DFT results

## InAlP2 (P-4m2) with 1.56% of the P sites occupied by Se (3.4×10²⁰ cm⁻³), periodically doped ordered alloy, neutral impurities, r2SCAN cell parameters from before doping
r²SCAN results
remark: not checked against measurements
spin-orbit correction to the Fermi energy measured from the conduction band minimum of the undoped host with rigid bands at the same electron density: 0.023 eV

## gallium(III) arsenide, (Se_As + V_As) complex, total spin moment of 0 μB in the +2 charge state and 1 μB in the +1 charge state
DD-r2SCAN results
remark: one charge is never the lowest (negative U); the pair isn't bound at some charges; one vibration describes it poorly; such values missed their lab check
S_HR in charge state +2, from the geometry of charge state +1: 47
accepting-mode phonon energy ħΩ for charge state +2, along the +2/+1 configuration coordinate: 12 meV
S_HR in charge state +1, from the geometry of charge state +2: 35
accepting-mode phonon energy ħΩ for charge state +1, along the +2/+1 configuration coordinate: 15 meV

## m-zirconium oxide, Rh_Zr center, charge +2, spin 3/2, about C1 symmetry, nucleus: Zr with 7 O at 2.03 to 2.29 Å, 3.8 Å from the atom with the most spin
HSE results
remark: hardly checked against measurements for such a metal; a lower, rearranged state exists; the isotropic part lacks core polarization
Zr-91 spin-dipolar hyperfine constant A_dip (A∥ = A_iso + 2A_dip): 0.33 MHz

## bare GaN(10-10) surface, ordered monolayer of the carboxylic acid C12H24O3 (R-COOH → RCOO* + H*, R = 11-hydroxyundecyl, H* on a surface anion), Γ = 2.43 molecules nm⁻², 2/cell
rev-vdW-DF2 results
remark: this kind of calculation missed its lab check
monolayer thickness (top atom of the uncoated surface to top atom of the molecules, excluding H): 8.3 Å

## isolated ZnO(0001) slab of 7 cation planes built from the P6_3mc wurtzite phase, 2×2 cell, with 2 × (OH⁻ added on the positive face and H⁺ added on the negative face), doped with 1 Ga for Zn and 1 N for O per 36 Å² cell, dopants in the outermost cation layer at the polarization's positive face
r2SCAN+rVV10 results
remark: this method missed its lab check
ΔE_seg(Ga) relative to the middle of the film, < 0 if favorable: -0.315 eV per Ga

## bare α-Al2O3(0001), surface Al atom (bonded to 3 O, and to S of the adsorbate; 0.5 Å above the adsorbate-free surface's top heavy atom) beside intact adsorbed COS, coverage 0.73 per nm²
r2SCAN on r2SCAN+rVV10 geometries results
Q_Bader of Al (ground state): 2.44 e
Bader atomic charge q(Al) in the core-hole final state, hole charge counted: 2.75 e

## SiO2/Si(001) at 1.5% biaxial tensile strain, Si atom (bonded to 2 O at 1.62 to 1.66 Å and 2 Si at 2.37 to 2.42 Å; 3.8 Å from the defect's centre; 2.1 Å into the Si from the interface) at a Si vacancy (charge -1; spin moment 1 μB; 2.1 Å into the Si from the interface) in a stack
HSE06 ΔSCF results
remark: atoms' shifts narrowly missed their lab check; one small model of the interface; the mean of any spin-split line; atoms move off their sites; the frozen core made Si's shifts 12% too large in test molecules
Si 2p core-level shift relative to the same atom in the defect-free structure: 0.48 eV

## a parallel bilayer of GaSe in AbbA AbbA stacking, at +4% biaxial strain, sites lettered from the bottom, anions in capitals
r2SCAN+rVV10 results
remark: not checked against measurements
stacking energy relative to AbbA BccB: 80.59 meV per unit cell
interlayer separation measured between the facing planes of atoms: 3.978 Å

## hexagonal lanthanum(III) oxide, (Hf_La + O_i) complex, charge -1, C3 but nearly C3v symmetry, local vibrational mode: the 3rd highest of 4, mostly of atoms other than the defect's O, 2-fold degenerate
PBEsol at r2SCAN's lattice results
remark: its lab check passed, but had no case like this; the structure may be metastable in r2SCAN; may lie within the host's longitudinal optical band
harm. freq.: 542 1/cm

## Al2O3 on Al0.25Ga0.75N(0001), N dangling bond (backed by three Ga) with S in place of the N (charge 0; 0.5 Å into the Al0.25Ga0.75N from the interface at the N face (000-1) of Al0.25Ga0.75N; nearest its centre are S at 0.0 Å, Ga at 2.3 Å and Ga at 2.3 Å) in a stack
PBEsol on HSE06 geometries results
remark: atoms' shifts narrowly missed their lab check; one small model of the interface; the glass has partly ordered
average initial-state Ga 2p BE shift due to the defect for 3 atoms 2.3 Å from its center: 0.22 eV
initial-state O 1s BE with the defect minus that without it, for one atom 3.1 Å from the defect center: -0.15 eV
average initial-state O 1s BE shift due to the defect for 2 atoms 3.2 Å from its center: -0.12 eV
initial-state N 1s BE with the defect minus that without it, for one atom 3.2 Å from the defect center: -0.01 eV
average initial-state N 1s BE shift due to the defect for 5 atoms 3.3 Å from its center: 0.00 eV
average initial-state Al 2p BE shift due to the defect for 2 atoms 3.5 Å from its center: -0.01 eV

## aqueous cleavage of the Si-Sb bond of Si(OH)3-SbH2 (a cluster model of antimony-doped silicon) by HF, microsolvated by 3 extra waters, 1 mol/L etchant, associative route
ωB97M-V/C-PCM//B3LYP-D4 results
remark: this method missed its lab check
Gibbs energy of activation at 25 °C taken as the largest increase from the reactants or any preceding minimum: 65.6 kJ mol⁻¹
per-bond log10 TST rate (rate in s⁻¹) for 1 M etchant at T = 25 °C: 1.3

## cleavage of the Si–O bond by HF in water for the SiH2(GeH3)-OH cluster model of SiGe, microsolvated by 3 extra waters, 1 mol/L etchant, associative route
LC-ωPBE-D3(BJ)/SMD//B3LYP-D4 results
remark: this method missed its lab check; no saddle was found, so a constrained structure stands in for it
free energy of the third transition state (Si-O bond breaking) with respect to the isolated reactants at 25 °C: 19.8 kJ mol⁻¹